First-principles data

## tetragonal Tl2BaGeTe4 (No. 121)
AFQMC on the volume (with the RPA's size correction) results
volume from auxiliary-field quantum Monte Carlo: 34.64 Å3/atom
AFQMC volume correction: -2.8 %
AFQMC bulk modulus: 21 GPa

## orthorhombic MgAlNbWN4 (No. 51)
AFQMC on the volume (with the RPA's size correction) results
volume from auxiliary-field quantum Monte Carlo: 9.53 Å3/atom
AFQMC volume correction: -0.2 %
AFQMC bulk modulus: 295 GPa